First-principles data

Crystal  Symmetry  System  Method  z_max − z_min of the non-H nuclei in the slab [Å]  Smallest separation between two non-hydrogen atoms [Å]
(100)-oriented ordered Si0.5Ge0.5 surface  #12  12.8 Å film, hydrogen-capped  GGA-PBEsol  10.40  2.353
(11-20)-oriented GeSi5 surface  #156  5.9 Å film, hydrogen-capped  GGA-PBE  3.934  2.354
(10-10)-oriented hexagonal-diamond germanium surface  #194  17.3 Å film, hydrogen-capped  GGA-PBEsol  14.91  2.444
(111)-oriented diamond cubic elemental silicon surface  #227  12.6 Å film, hydrogen-capped  GGA-PBEsol  10.14  2.346
(100)-oriented ordered Ge0.2Si0.8 surface  #12  11.3 Å film, hydrogen-capped  GGA-PBE  10.18  2.350
(110)-oriented ordered Ge0.25Si0.75 surface  #31  10.4 Å film, hydrogen-capped  GGA-PBEsol  9.628  2.339
(100)-oriented ordered Ge0.8Si0.2 surface  #12  17.2 Å film, hydrogen-capped  GGA-PBEsol  16.00  2.387
(010)-oriented SnSi2Ge3 surface  #8  4.0 Å film, hydrogen-capped  GGA-PBEsol  2.351  2.343
(110)-oriented 3C-carborundum surface  #216  7.7 Å film, hydrogen-capped  GGA-PBE  6.160  1.874
(100)-oriented Si5C surface  #119  7.1 Å film, hydrogen-capped  GGA-PBEsol  5.608  1.900
(110)-oriented ordered Sn0.5Ge0.5 surface  #216  10.8 Å film, hydrogen-capped  GGA-PBEsol  8.554  2.621
(010)-oriented SnGeSi surface  #8  4.2 Å film, hydrogen-capped  GGA-PBE  2.279  2.355
hexagonal diamond (carbon)  -  (0001) surface plane, 10.4 Å film, hydrogen-capped  r²SCAN  8.817  1.527
(010)-oriented ordered Si0.5Sn0.5 surface  #38  6.4 Å film, hydrogen-capped  GGA-PBE  4.350  2.359
(11-20)-oriented ordered Si0.5Ge0.25Sn0.25 surface  #156  6.1 Å film, hydrogen-capped  GGA-PBEsol  4.205  2.357
gray tin (elemental tin)  -  (110) surface plane, 11.7 Å film, hydrogen-capped  GGA-PBE  9.272  2.847
(11-20)-oriented ordered Sn0.25Si0.75 surface  #156  4.1 Å film, hydrogen-capped  GGA-PBE  2.147  2.353
(010)-oriented ordered Ge0.75Sn0.25 surface  #11  6.2 Å film, hydrogen-capped  GGA-PBEsol  4.451  2.440
(100)-oriented Si3Ge2Sn surface  #44  6.1 Å film, hydrogen-capped  GGA-PBE  4.155  2.357
Ge3Si  C2/m  (110) surface, 7.6 Å film, hydrogen-capped  GGA-PBEsol  7.572  2.349
(11-20)-oriented Si3GeSn2 surface  #156  8.4 Å film, hydrogen-capped  GGA-PBE  6.402  2.349